Within DFT-r2SCAN, a-B0.38Si0.32Al0.3OxNy (N/(N+O) = 0.5) (remark: a learned potential made the glass) is found to have a static dielectric constant of 6.97.
Within r2SCAN+rVV10, a-Si0.05B0.44N0.51 (density 2.297 g/cm³) (remark: a learned potential made the glass) is found to have a Young's modulus of 210 GPa, a mean bond length of 1.503 Å, a formation energy of -0.980 eV/atom and a pressure of -2.1 GPa.